Simulation summary

LDA predicts that the CuO(101) surface (P42/mmc, no. 131) (10.3-Å-thick slab) has a work function φ of 5.9 eV. Experimentally, CuO (C2/c) has a work function of 5.34 eV (photoelectric threshold of semiconductor, surface possibly not fully clean).

HSE06@PBE gives the (10-10) surface of Ge3Si (P63mc) (3.4 Å film, hydrogen-capped) a conduction band minimum below the vacuum level of 2.9 eV.